DFT results

## C6H8Ag5N3O11S2 [C2/m]
r2SCAN+rVV10 results
nearest-neighbour Ag–N distance: 2.10 angstrom
nearest-neighbour Ag–O distance: 2.31 angstrom

## Rb3TbY2S6 [C2/m]
r2SCAN+rVV10 results
nearest-neighbour Y–S distance: 2.76 angstrom
nearest-neighbour Tb–S distance: 2.77 angstrom
nearest-neighbour Rb–S distance: 3.29 angstrom

## NaLiB2N2H10 [P-1]
r2SCAN+rVV10 shifted to the HSE06 gap results
absorption threshold for vertical transitions at α = 1 μm⁻¹: 6.06 eV
calculated absorption onset energy minus bandgap: 0.53 eV
absorption threshold for vertical transitions at α = 10 μm⁻¹: 7.25 eV
direct absorption coefficient at 589 nm: 0.00 per μm
η_max of an ideal 0.5 μm thick solar cell (direct transitions only): 0.0 %

## MnCoAs [Pnma]
r2SCAN results
net spin moment: 1.0 μB/atom

## BaAgSb [P6_3/mmc]
r2SCAN+rVV10 results
electric field gradient (EFG) V_zz at barium nuclei: -0.81 ×10²¹ V/m²
(V_xx − V_yy)/V_zz at the Ba site: 0.00
absolute value of eQV_zz/h at the barium nucleus: 4.63 MHz
highest Ba NQR frequency: 2.32 MHz
electric field gradient (EFG) V_zz at silver nuclei: 17.5 ×10²¹ V/m²
(V_xx − V_yy)/V_zz at the Ag site: 0.00

## sarcopside-type Ni3(PO4)2
r2SCAN+U results
electron effective mass along the a axis: 3.8 m₀
b-axis electron effective mass: 8.8 m₀

## La7Co2Zn2 [Cmmm]
r2SCAN results
electric field gradient (EFG) V_zz at cobalt nuclei: -4.70 ×10²¹ V/m²
(V_xx − V_yy)/V_zz at the Co site: 0.51
absolute value of eQV_zz/h at the cobalt nucleus: 47.7 MHz
highest Co NQR frequency: 9.95 MHz
electric field gradient (EFG) V_zz at zinc nuclei: 2.30 ×10²¹ V/m²
(V_xx − V_yy)/V_zz at the Zn site: 0.01

## HfCuGe [P6_3/mmc]
r2SCAN results
density of states at the Fermi level with spin-orbit coupling: 0.32 per eV per atom

## IrSn3S [C2/c]
r2SCAN results
VB1–VB2 splitting: 0.50 eV

## Sr2ScAlTe5 [Cmc2_1]
r2SCAN+rVV10 results
Bader partial charge averaged over Sr sites: 1.50 e
Bader partial charge averaged over Sc sites: 1.71 e
Bader partial charge averaged over Al sites: 1.99 e
Bader partial charge averaged over Te sites: -1.34 e

## TiNbPt2 [Cmmm]
r2SCAN results
plasma frequency ω_p: 5.22 eV
Fermi velocity v_F (rms): 5.26 ×10⁵ m/s
ρλ: 10.4 ×10⁻¹⁶ Ω m²
smallest principal plasma frequency: 4.40 eV
ħω_p (max): 5.64 eV
ρλ along the most favorable axis: 8.84 ×10⁻¹⁶ Ω m²

## Tl2SbOF5 [I4mm]
r2SCAN+rVV10 shifted to the HSE06 gap results
index of refraction at 589 nm for light polarized perpendicular to the c-axis: 1.82
n (E ∥ c, λ = 589 nm): 1.79

## CsLuFeS3 [Cmcm]
HSE06 results
calculated band-gap energy: 2.0 eV

## Sr2AuGa3Ge4 [P-4m2]
r2SCAN results
ρλ along the worst axis: 99.3 ×10⁻¹⁶ Ω m²

## Zr4GeAs [P4/mcc]
r2SCAN results
zirconium 4d density of states at the Fermi energy per eV per zirconium atom: 0.41
germanium 4s density of states at the Fermi energy per eV per germanium atom: 0.006
germanium 4p density of states at the Fermi energy per eV per germanium atom: 0.073
arsenic 4s density of states at the Fermi energy per eV per arsenic atom: 0.008
arsenic 4p density of states at the Fermi energy per eV per arsenic atom: 0.090

## Gd6TeO12 [R-3]
r2SCAN results
atomic volume: 14 A^3/atom